Calculated properties

* V2Fe (P-3m1, No. 164), with the lattice vectors of V2Ru: GGA-PBEsol average DOS within approximately ±0.2 eV of the Fermi level 0.731 states/eV per atom